Compound	Symmetry	System	Functional	Result
chalcopyrite copper aluminium disulphide	-	temperature: 300	HSE	HSE06 BTE lattice thermal conductivity κL in the best-conducting direction at 300 K 6.13 W/m·K; mean lattice contribution to the thermal conductivity at 300 K with all elements monoisotopic (Boltzmann equation, HSE06) 6.10 W/m·K; Γ_4ph/Γ_total of heat-carrying modes (300 K, BTE, HSE06) 14.6 %; phonon mean free path at 50% cumulative lattice thermal conductivity at 300 K (BTE, HSE06) 200.9 nm; BTE-calculated a-axis lattice thermal conductivity κL at T = 300 K at the HSE06 level 6.05 W/m·K; bb component of the lattice thermal conductivity tensor at 300 K (BTE with HSE06 force constants) 6.05 W/m·K
monoclinic lanthanum(III) selenite	No. 9	-	HSE	HSE06 BTE lattice thermal conductivity κL in the best-conducting direction at 300 K 1.26 W/m·K
ordoñezite (zinc antimonate)	-	temperature: 300	HSE	HSE06 BTE lattice thermal conductivity κL in the best-conducting direction at 300 K 20.06 W/m·K; mean lattice contribution to the thermal conductivity at 300 K with all elements monoisotopic (Boltzmann equation, HSE06) 20.39 W/m·K; Γ_4ph/Γ_total of heat-carrying modes (300 K, BTE, HSE06) 5.7 %; phonon mean free path at 50% cumulative lattice thermal conductivity at 300 K (BTE, HSE06) 72.6 nm; BTE-calculated a-axis lattice thermal conductivity κL at T = 300 K at the HSE06 level 19.74 W/m·K; bb component of the lattice thermal conductivity tensor at 300 K (BTE with HSE06 force constants) 19.74 W/m·K
LiGa2Al4SnAs7	R3m	temperature: 300	HSE	HSE06 BTE lattice thermal conductivity κL in the best-conducting direction at 300 K 17.65 W/m·K; mean lattice contribution to the thermal conductivity at 300 K with all elements monoisotopic (Boltzmann equation, HSE06) 12.77 W/m·K; Γ_4ph/Γ_total of heat-carrying modes (300 K, BTE, HSE06) 13.0 %; phonon mean free path at 50% cumulative lattice thermal conductivity at 300 K (BTE, HSE06) 78.0 nm; BTE-calculated a-axis lattice thermal conductivity κL at T = 300 K at the HSE06 level 17.65 W/m·K; bb component of the lattice thermal conductivity tensor at 300 K (BTE with HSE06 force constants) 17.65 W/m·K